Simulation summary

Crystal & System & Functional & Remark & Reactive adsorption energy relative to the gas-phase molecule (negative = exothermic) [eV] \\
\hline
AlHMe2 adsorbed on bare W(110) & coverage 0.88 per nm², reacted: split into AlCH4 (on W) and CH3 (on W), 1 Al-C bond opened & rev-vdW-DF2 & the same calculation in r2SCAN+rVV10 missed its lab check; counts from the monomer, though the vapour can be largely dimers; other products may be lower & -3.42 \\
PH$_3$/NiSi(010) adsorption system, bare substrate, Pnma axes with b < a and b < c & coverage 0.89 per nm², reacted: split into PH2 (on Si) and H (on Si), 1 P-H bond opened & RPBE & not checked against measurements; the thin slab distorts; the surface is metastable, as it has a lower form; other products may be lower & -1.14 \\
XeF$_2$ on OH-terminated hexagonal La$_2$O$_3$(0001) with 10.0 OH per square nanometre & coverage 0.83 per nm², reacted: split into Xe (unbound) and 2 × F (on La), 2 Xe-F bonds opened & r2SCAN+rVV10 & not checked against measurements; one of several forms of this termination; the surface is metastable, as it has a lower form; other products may be lower & -4.72 \\
CF$_2$/hydroxylated m-HfO$_2$(001), bridging OH density 7.6 nm⁻² & coverage 0.95 per nm², reacted: split into CF (on Hf and O) and F (on Hf), 1 C-F bond opened & ωB97M-V//r2SCAN+rVV10 & not checked against measurements; other products may be lower & -2.88 \\
SiMe3Cl adsorbed on bare Ru(0001) & coverage 0.99 per nm², reacted: split into SiC3H9 (on Ru) and Cl (on Ru), 1 Si-Cl bond opened & vdW-DF2 & the same calculation in r2SCAN+rVV10 missed its lab check; other products may be lower & -1.00 \\
HCl on Mo(110) bearing a (2×1) half layer of O at threefold sites & coverage 0.89 per nm², reacted: split into Cl (on Mo) and H (on Mo), 1 Cl-H bond opened & rev-vdW-DF2 & not checked against measurements; other products may be lower & -1.91 \\
SiMe2Cl2 adsorbed on bare C54-TiSi2(001) & coverage 0.64 per nm², reacted: split into SiC2H6Cl (on Si and Ti) and Cl (on Ti), 1 Si-Cl bond opened & optB88-vdW & not checked against measurements; the thin slab distorts; the surface is metastable, as it has a lower form; other products may be lower & -2.34 \\
SiH$_2$Cl$_2$ on hydroxyl-covered wurtzite ZnO(0001), bridging OH density 5.6 nm⁻² & coverage 0.92 per nm², reacted: split into SiH2Cl (on O) and Cl (on Zn), 1 Si-Cl bond opened & r2SCAN+rVV10 & not checked against measurements; the slab has an unscreened polarization field; other products may be lower & -3.22 \\
BH3 adsorbed on amorphous SiO2 with 4.1 OH per nm² & coverage 0.69 per nm², reacted: split into BH2 (on O) and H (on Si), 1 B-H bond opened & rev-vdW-DF2//r2SCAN+rVV10 & the same calculation in r2SCAN+rVV10 missed its lab check; one small patch, and a learned potential made the glass; counts from the monomer, though the vapour can be largely dimers; the surface is metastable, as it has a lower form; other products may be lower & -1.40 \\
Hf(NMe2)4 adsorbed on hydroxylated rutile SnO2(110), with 4.7 terminal OH and 4.7 bridging OH per nm² & coverage 0.78 per nm², reacted: HfC8H25N4 (with H from the surface, on O) & rev-vdW-DF2//r2SCAN+rVV10 & not checked against measurements; depends on the slab's thickness; other products may be lower & -2.16 \\
SiMe3(NMe2) adsorbed on GaN(0001), with OH on three in four of the top Ga atoms and H2O on the rest & coverage 0.95 per nm², reacted: SiC5H16N (with H from the surface, unbound) & HSE06-D3//r2SCAN+rVV10 & not checked against measurements; the slab has an unscreened polarization field; the surface is metastable, as it has a lower form; other products may be lower & -0.86 \\
SiHCl$_3$ adsorbed on silicon (100)-(2×1) with one OH and one H on every dimer, the OH groups lined up on the same side of the row & coverage 0.85 per nm², reacted: split into SiOH2Cl2 (with OH from the surface, unbound) and Cl (on Si), 1 Si-Cl bond opened & r2SCAN+rVV10 & not checked against measurements; other products may be lower & -0.86 \\
CF$_2$ on bare beta-Ga$_2$O$_3$(010) & coverage 0.73 per nm², reacted: split into CF (on Ga and O) and F (on Ga), 1 C-F bond opened & r2SCAN+rVV10 & not checked against measurements; the surface is metastable, as it has a lower form; other products may be lower & -4.51 \\
InMe3 adsorbed on fluorinated monoclinic ZrO2(-111), with 18.0 F per nm² & coverage 0.75 per nm², reacted: split into InC2H6 (on F) and CH3 (on Zr), 1 In-C bond opened & ωB97M-V//r2SCAN+rVV10 & not checked against measurements; the surface is metastable, as it has a lower form; other products may be lower & -1.47 \\
SiH(NMe2)3 adsorbed on bare AlN(10-10) & coverage 1.08 per nm², reacted: split into SiC4H13N2 (on Al and N) and C2H6N (on Al), 1 Si-N bond opened & RPBE-D3//r2SCAN+rVV10 & not checked against measurements; other products may be lower & -3.86 \\
Zr(NMe2)4 adsorbed on bare rutile TiO2(110) & coverage 0.87 per nm², reacted: split into ZrC6H18N3 (on O and Ti) and C2H6N (on Ti), 1 Zr-N bond opened & rev-vdW-DF2//r2SCAN+rVV10 & not checked against measurements; depends on the slab's thickness; other products may be lower & -3.55 \\
adsorbed GeCl$_2$ on bare Cu(111) & coverage 1.14 per nm², reacted: split into Ge (on Cu) and 2 × Cl (on Cu), 2 Ge-Cl bonds opened & vdW-DF2 & the same calculation in r2SCAN+rVV10 missed its lab check; other products may be lower & -1.05 \\
HBr adsorbed on hydroxylated α-Al$_2$O$_3$(0001) with 15.3 × 10¹⁴ bridging OH per cm² & coverage 0.73 per nm², reacted: split into Br (unbound) and H (on O), 1 Br-H bond opened & rev-vdW-DF2//r2SCAN+rVV10 & not checked against measurements; other products may be lower & -1.09 \\
MoO$_2$Cl$_2$ on the bare surface of amorphous InGaZnO$_4$ & coverage 0.86 per nm², reacted: split into MoO2Cl (on Ga and O) and Cl (on Zn), 1 Mo-Cl bond opened & rev-vdW-DF2//r2SCAN+rVV10 & not checked against measurements; one small patch, and a learned potential made the glass; other products may be lower & -2.80 \\
TiCl$_4$ adsorbed on bare θ-TaN(0001), ending in Ta & coverage 1.12 per nm², reacted: split into TiCl2 (on Ta) and 2 × Cl (on Ta), 2 Ti-Cl bonds opened & rev-vdW-DF2 & the same calculation in r2SCAN+rVV10 missed its lab check; the surface is metastable, as it has a lower form; other products may be lower & -4.93 \\
MoO$_2$Cl$_2$/RuAl(110), clean surface & coverage 1.00 per nm², reacted: split into MoOCl2 (on Al and Ru) and O (on Al and Ru), 1 Mo-O bond opened & rev-vdW-DF2 & the same calculation in r2SCAN+rVV10 missed its lab check; other products may be lower & -2.98 \\
CF2 adsorbed on bare bixbyite Y2O3(111) & coverage 0.52 per nm², reacted: split into CO (with O from the surface, on Y) and 2 × F (on Y), 2 C-F bonds opened & r2SCAN+rVV10 & not checked against measurements; other products may be lower & -5.88 \\
adsorbed SiH$_4$ on bare Pt(111) & coverage 0.94 per nm², reacted: split into SiH (on Pt) and 3 × H (on Pt), 3 Si-H bonds opened & RPBE & the same calculation in r2SCAN+rVV10 missed its lab check & -2.63 \\
H$_2$O on bare beta-Si$_3$N$_4$(0001) & coverage 0.67 per nm², reacted: split into OH (on Si) and H (on N), 1 O-H bond opened & HSE06-D3//r2SCAN+rVV10 & not checked against measurements; the surface is metastable, as it has a lower form; other products may be lower & -4.11 \\
adsorbed NF$_3$ on bare Rh(111) & coverage 1.01 per nm², reacted: split into N (on Rh) and 3 × F (on Rh), 3 F-N bonds opened & rev-vdW-DF2 & the same calculation in r2SCAN+rVV10 missed its lab check; other products may be lower & -6.25 \\
O3 adsorbed on Ge(100)-(2×1), with one OH and one H on each dimer, and every OH on the same side of the row & coverage 0.78 per nm², reacted: split into O (on Ge) and O2 (on Ge), 1 O-O bond opened & ωB97M-V//r2SCAN+rVV10 & not checked against measurements; other products may be lower & -6.32 \\
H2O adsorbed on bare diamond(100), with symmetric dimers (2×1) & coverage 0.99 per nm², reacted: split into OH (on C) and H (on C), 1 O-H bond opened & RPBE-D3//r2SCAN+rVV10 & the same calculation in r2SCAN+rVV10 missed its lab check; other products may be lower & -3.04 \\
WF6 adsorbed on bare bixbyite In2O3(111) & coverage 0.56 per nm², reacted: split into WF5 (on In and O) and F (on In), 1 W-F bond opened & ωB97M-V//r2SCAN+rVV10 & not checked against measurements; other products may be lower & -3.47 \\